DFT results

r2SCAN+rVV10 run on unsupported (111) nanosheet comprising 8 cationic layers of m-HfO₂ (P21/c), with 4 H2O taken up on each face per 49 Å² cell (remark: not checked against measurements) finished: surface stress along the 7.26 Å cell edge (tensile positive) = 1.29 N/m, surface stress in the in-plane direction orthogonal to the 7.26 Å edge of the surface cell (positive values tensile) = -0.54 N/m, shear surface stress along the 7.26 Å cell edge (absolute value) = 0.32 N/m